{"formula": "InTaOF4", "sg": "P-1", "xc": "r²SCAN+rVV10", "crystallographic density D_x [g/cm^3]": 5.71, "formation energy ΔE_cp relative to the most competing phases [meV atom⁻¹]": 17, "atomization energy per atom [eV atom⁻¹]": 5.47}
{"formula": "Pa2MoOs3Al8", "sg": "Cmcm", "xc": "DFT (r2SCAN)", "r2SCAN full-QHA average linear CTE at 300 K [ppm/°C]": 7.5, "proportion of the positive part of the thermal expansion coefficient α at 300 K cancelled by phonons with Grüneisen parameter γ < 0, from the r2SCAN functional [%]": 0.0}
{"formula": "TlTi2O4", "sg": "Immm", "xc": "r²SCAN+rVV10", "remark": "the magnetic order is undecided", "highest magnetic moment on any atom [μ_B]": 0.16, "saturation magnetisation μ_0M_s [T]": 0.00, "magnitude of the spin polarisation of the Fermi-level density of states [%]": 0.0, "energy gain of the FM state over the most stable alternative spin configuration [meV per magnetic atom]": -0.3}
{"formula": "Br2O", "sg": "I41/amd", "xc": "r²SCAN+rVV10", "net spin moment [μB per atom]": 0.00}
{"formula": "NH4Cl3", "sg": "Pnma", "xc": "the Bethe-Salpeter equation (on r²SCAN's bands)", "energy of the lowest singlet exciton relative to the lowest triplet [meV]": 774.4, "S_1 exciton binding energy (BSE) [eV]": 2.692, "splitting between the lowest singlet and the lowest bright exciton [meV]": 1766, "energy difference ΔE between the first non-dark singlet state and the lowest singlet state [meV]": 1733}
{"formula": "Sr2CuNS", "sg": "P4/mmm", "xc": "DFT (r2SCAN)", "crystallographic density D_x [g/cm^3]": 4.65, "formation energy ΔE_cp relative to the most competing phases [meV atom⁻¹]": 119, "atomization energy per atom [eV atom⁻¹]": 4.24}
{"formula": "V3Mn2Ni", "sg": "Cmcm", "case": "element: Ni", "xc": "a learned potential, harmonic, on a structure that the potential relaxed and DFT didn't", "lowest zone-center optical phonon frequency (MLIP, imaginary shown as negative) [1/cm]": 79, "highest Γ-point phonon frequency without LO-TO splitting (machine-learning potential) [1/cm]": 320, "lowest cell-doubling zone-boundary phonon frequency (MLIP, imaginary modes shown as negative) [1/cm]": 56, "largest imaginary phonon frequency from a machine-learning potential (given as negative, 0 if none) [1/cm]": 0, "highest phonon frequency from a machine-learned interatomic potential [1/cm]": 333, "⟨ω_ph⟩ (ML potential) [1/cm]": 215}
{"formula": "CoVO4", "sg": "R-3", "xc": "r²SCAN+U", "formation enthalpy [eV atom⁻¹]": -1.73}
{"formula": "half-Heusler ZrRhSb", "xc": "DFT (r2SCAN)", "remark": "without LO-TO splitting", "ω_max(Γ) [1/cm]": 207}
{"formula": "MgGe2As2S2", "sg": "R-3m", "xc": "hybrid DFT (HSE06)", "theoretical E_g [eV]": 1.83}
{"formula": "CsCl-type TmCd", "xc": "PBEsol, quasi-harmonic to first order", "average linear thermal expansion coefficient at 300 K (PBEsol) [ppm/°C]": 11.7, "average linear thermal expansion coefficient from 300 to 1000 K calculated with PBEsol [ppm/°C]": 11.7, "average Grüneisen parameter at 300 K (PBEsol)": 1.36, "isochoric thermal pressure coefficient at 300 K calculated with the PBEsol functional [MPa/K]": 2.38}
{"formula": "Zn2AlSbSe2", "sg": "Imm2", "xc": "hybrid DFT (HSE06)", "net spin moment [μB per atom]": 0.00}
{"formula": "Tl2FeGaSe4", "sg": "P-4m2", "xc": "r²SCAN+rVV10", "formation enthalpy [eV atom⁻¹]": -0.52}
{"formula": "YCo2BeSi", "sg": "P4/mmm", "xc": "DFT (r2SCAN)", "average volume per atom [Å³ per atom]": 13.9}
{"formula": "Cs2HgTe2", "sg": "I4/mmm", "xc": "hybrid DFT (HSE06)", "theoretical smallest direct gap [eV]": 2.48}
{"formula": "VMoH4", "sg": "P4/mmm", "xc": "DFT (r2SCAN)", "crystallographic density D_x [g/cm^3]": 6.11, "formation energy ΔE_cp relative to the most competing phases [meV atom⁻¹]": 21, "atomization energy per atom [eV atom⁻¹]": 3.39, "Fermi-level density of states [per eV per atom]": 0.40}